First-principles data

compound & space group & system & method & remark & N(E) within ~0.2 eV of E$_{F}$ [states/eV per atom] \\
\hline
La3Rh2In3 & P-62m & (10-10) surface, 13.2 Å film & r2SCAN & - & 0.611 \\
Ga1 Ni4 Ta1 & C2/m, monoclinic & (100) facet, 6.4 Å thick film & HISS & - & 0.364 \\
In1 Lu2 Ni2 & P4/mbm, tetragonal & (100) facet, 7.2 Å thick film & PBEsol & doubtful & 0.745 \\
Sc4ZrN5 & Immm & (010) surface, 8.9 Å film & r2SCAN & - & 0.149 \\
As3 Cu1 Ge2 & Imm2, orthorhombic & - & WC & - & 0.122 \\
Ba1 Rh2 Sb1 & R$\bar{3}$m, rhombohedral & (11$\bar{2}$0) facet, 9.0 Å thick film & r2SCAN+rVV10+SOC & - & 0.457 \\
BiIn2SbTe6 & Pm & - & rev-vdW-DF2 & - & 0.116 \\
As2 Cu1 Pd7 & I4/mmm, tetragonal & (100) facet, 7.9 Å thick film & r2SCAN & - & 0.554 \\
Se4 Zr3 & - & (001)-oriented slab, ≈12 Å thick, Se → Te substitution at the outermost Se sites & LDA & - & 0.440 \\
Co1 Hf1 Si1 & Pnma, orthorhombic & (010) facet, 5.7 Å thick film & vdW-DF2 & - & 0.761 \\
Pd1 Rh8 & I4/mmm, tetragonal & (100) facet, 8.0 Å thick film & PBEsol & - & 1.734 \\
Pd2AgSn4 & R-3m & (10-11) surface, 11.2 Å film & r2SCAN & - & 0.323 \\